{"compound": "ordered PtTe1.5S0.5", "space_group": "P-3m1", "method": "rVV10", "remark": "doubtful: the cell and its end members may not have kept one structure", "energy of mixing from PtS2 and PtTe2 in the P-3m1 structure [meV/atom]": 50.06}